Task: estimate the PBEsol ΔSCF on r2SCAN+rVV10 geometries result for an F atom (bonded to C; one of 5 alike) of intact adsorbed hexafluoroacetylacetone (enol) on hydroxylated ($\bar{1}$11) surface of monoclinic HfO$_2$ with 2.3 terminal and 2.3 bridging OH groups per nm² (0.76 nm⁻² coverage) (remark: not checked against measurements; at best metastable, as a reacted form is lower; a bond of the surface opens).
Answer: F 1s chemical shift relative to F bonded to C in gas-phase Hhfac, mean over 5 alike atoms -0.99 eV